DFT results

| formula | symmetry | theory | result |
|---|---|---|---|
| Cu3 Ge4 Pt1 Sr2 | P-4m2, No. 115 | DFT (r2SCAN) | unscreened plasma energy of free electrons 5.38 eV; least unscreened plasma energy over polarisations 3.34 eV; lowest plasmon 14.01 eV; plasmonic quality −ε1/ε2 at 633 nm 1.0; sunlight absorbed by an opaque piece 34 %; daylight through a 10 nm film 45 % |
| Pd1 Sn6 Sr2 | Amm2, No. 38 | DFT (r2SCAN) | unscreened plasma energy of free electrons 4.56 eV; least unscreened plasma energy over polarisations 1.76 eV; lowest plasmon 12.38 eV; plasmonic quality −ε1/ε2 at 633 nm 0.15; sunlight absorbed by an opaque piece 38 %; daylight through a 10 nm film 30 % |
| Ge1 Pt2 Zr2 | P4/mbm, No. 127 | DFT (r2SCAN) | unscreened plasma energy of free electrons 4.52 eV; least unscreened plasma energy over polarisations 3.29 eV; lowest plasmon 15.79 eV; sunlight absorbed by an opaque piece 39 %; daylight through a 10 nm film 17 %; width of hyperbolic range 0.00 eV |
| Ca2 Ga3 Zn5 | Ibam, No. 72 | DFT (r2SCAN) | unscreened plasma energy of free electrons 5.52 eV; least unscreened plasma energy over polarisations 5.25 eV; lowest plasmon 12.68 eV; plasmonic quality −ε1/ε2 at 633 nm 0.34; sunlight absorbed by an opaque piece 34 %; daylight through a 10 nm film 27 % |
| Ge4 La2 Pt3 Sn1 | P-4m2, No. 115 | DFT (r2SCAN) | unscreened plasma energy of free electrons 3.83 eV; least unscreened plasma energy over polarisations 2.22 eV; lowest plasmon 14.10 eV; sunlight absorbed by an opaque piece 44 %; daylight through a 10 nm film 25 %; width of hyperbolic range 0.00 eV |
| Ca1 Ge2 Pt1 Si1 | I4mm, No. 107 | DFT (r2SCAN) | unscreened plasma energy of free electrons 5.06 eV; least unscreened plasma energy over polarisations 4.63 eV; lowest plasmon 16.03 eV; plasmonic quality −ε1/ε2 at 633 nm 0.21; sunlight absorbed by an opaque piece 41 %; daylight through a 10 nm film 33 % |
| SrRhSi3 | I4mm | DFT (r2SCAN) | unscreened plasma energy of free electrons 4.34 eV; least unscreened plasma energy over polarisations 4.19 eV; lowest plasmon 15.86 eV; plasmonic quality −ε1/ε2 at 633 nm 0.81; sunlight absorbed by an opaque piece 38 %; daylight through a 10 nm film 38 % |
| As1 Bi4 Y5 | I4/mmm, No. 139 | r2SCAN+rVV10 | unscreened plasma energy of free electrons 1.86 eV; lowest plasmon 15.12 eV; sunlight absorbed by an opaque piece 60 %; daylight through a 10 nm film 33 %; width of hyperbolic range 0.00 eV; mean interband ε2 from 800 to 2500 nm 8.8 |
| Ba2CaAg3Sn4 | P-4m2 | DFT (r2SCAN) | unscreened plasma energy of free electrons 3.42 eV; least unscreened plasma energy over polarisations 1.98 eV; lowest plasmon 10.96 eV; plasmonic quality −ε1/ε2 at 633 nm 0.04; sunlight absorbed by an opaque piece 44 %; daylight through a 10 nm film 36 % |
| Ag2 La1 Pd5 | I4/mmm, No. 139 | DFT (r2SCAN) | unscreened plasma energy of free electrons 3.76 eV; least unscreened plasma energy over polarisations 3.67 eV; lowest plasmon 8.90 eV; plasmonic quality −ε1/ε2 at 633 nm 0.04; sunlight absorbed by an opaque piece 44 %; daylight through a 10 nm film 23 % |
| Ca1 Fe1 Sc3 | Pm-3m, No. 221 | DFT (r2SCAN) | unscreened plasma energy of free electrons 3.05 eV; lowest plasmon 11.78 eV; plasmonic quality −ε1/ε2 at 633 nm 0.05; sunlight absorbed by an opaque piece 46 %; daylight through a 10 nm film 25 %; mean interband ε2 from 800 to 2500 nm 25 |
| Ga8 Ir3 Sr3 | Immm, No. 71 | DFT (r2SCAN) | unscreened plasma energy of free electrons 3.38 eV; least unscreened plasma energy over polarisations 3.05 eV; lowest plasmon 13.83 eV; plasmonic quality −ε1/ε2 at 633 nm 0.01; sunlight absorbed by an opaque piece 44 %; daylight through a 10 nm film 26 % |
| Ta2AlC MAX phase | P63/mmc, No. 194 | DFT (r2SCAN) | unscreened plasma energy of free electrons 5.00 eV; least unscreened plasma energy over polarisations 2.48 eV; lowest plasmon 21.37 eV; sunlight absorbed by an opaque piece 47 %; daylight through a 10 nm film 30 %; width of hyperbolic range 0.00 eV |
| Sc3ZnC | Imma | DFT (r2SCAN) | unscreened plasma energy of free electrons 2.06 eV; least unscreened plasma energy over polarisations 1.70 eV; lowest plasmon 13.87 eV; sunlight absorbed by an opaque piece 53 %; daylight through a 10 nm film 25 %; width of hyperbolic range 0.00 eV |
| Cr1 Fe1 Ir1 | P-6m2, No. 187 | DFT (r2SCAN) | unscreened plasma energy of free electrons 2.82 eV; least unscreened plasma energy over polarisations 2.37 eV; sunlight absorbed by an opaque piece 39 %; daylight through a 10 nm film 11 %; width of hyperbolic range 0.00 eV; mean interband ε2 from 800 to 2500 nm 36 |
| Ga1 Pt1 Yb1 | Pnma, No. 62 | DFT (r2SCAN) | unscreened plasma energy of free electrons 3.43 eV; least unscreened plasma energy over polarisations 2.54 eV; lowest plasmon 13.92 eV; plasmonic quality −ε1/ε2 at 633 nm 0.47; sunlight absorbed by an opaque piece 37 %; daylight through a 10 nm film 36 % |